[r2SCAN ΔSCF on r2SCAN+rVV10 geometries] AlN(0001) with 75% F coverage relative to the top-layer Al sites, surface Al atom (bonded to 3 N, and to N of the adsorbate; 1.9 Å below the adsorbate-free surface's top heavy atom) beside intact adsorbed aniline, surface coverage 1.00 nm⁻² (remark: its lab check passed, but had no case like this; the slab has an unscreened polarization field; a bond of the surface opens): core-hole screening contribution to the Al 2p3/2 BE shift relative to the substrate signal = 0.11 eV